Simulation summary

Task: estimate the PBEsol result for LuSbSe in No. 139 (remark: without LO-TO splitting).
Answer: top zone-centre optical mode 170 1/cm

Q: What does PET-OMat-S (machine-learned potential) give for intermetallic Co₂MnIn in No. 225 (remark: without LO-TO splitting)?
A: The top zone-centre optical mode is 238 1/cm.

Q: What does PET-MAD-S 1.6 (machine-learned potential) give for MgGeAs2 in I-42d (remark: without LO-TO splitting)?
A: The top zone-centre optical mode is 292 1/cm.

Task: estimate the PET-OMat-S (machine-learned potential) result for Ti2IrGe5 in C222 (remark: without LO-TO splitting).
Answer: top zone-centre optical mode 274 1/cm

Task: estimate the HSE06 result for intermetallic Pt₃Al in No. 221 (+1.6% equibiaxial strain in (110), other strain components zero) (remark: without LO-TO splitting).
Answer: top zone-centre optical mode 201 1/cm

Q: What does PET-OMAD-S (machine-learned potential) give for the lithium cadmium phosphide LiCdP in No. 186 (remark: without LO-TO splitting)?
A: The top zone-centre optical mode is 324 1/cm.

Task: estimate the PBEsol result for BaIrPdO6 in P312 (-2.4% biaxial strain in the (0001) plane, other dimensions held) (remark: without LO-TO splitting).
Answer: top zone-centre optical mode 693 1/cm

Task: estimate the PBEsol result for ZnHgTi2O6 in R3 (+2.4% uniaxial strain along [0001]) (remark: without LO-TO splitting).
Answer: top zone-centre optical mode 673 1/cm